Simulation summary

At the MACE-MPA-0 (machine-learned potential) level, Al3NiRu2 (space group #65) shows a volume of 13.1 Å³ per atom.

At the LDA level, Mg5Zn3Se6Te2 (space group P1) shows a density of 4.261 g/cm³, a mean distance to the nearest neighbour of 2.485 Å, a lattice constant a of 7.953 Å, a lattice constant b of 7.967 Å, a lattice constant c of 8.335 Å and a mean distance from Zn to its 4 nearest neighbours of 2.489 Å.